CrMoSi3C5 [R3m] was studied in SevenNet-l3i5 (machine-learned potential), where its lowest zone-center optical phonon frequency (negative if imaginary) equals 59.87 cm⁻¹.
Within HSE06+D3(BJ), ScSb3S3Te3 [Pm] is found to have a computed minimum vertical band gap of 0.960 eV.
Within HSE06, the zinc mercury selenide Zn2HgSe3 [P1] is found to have a computed bandgap energy of 0.97 eV.
Cu2SiS2Se [Imm2] was studied in HSE06, where its computed minimum vertical band gap equals 1.369 eV.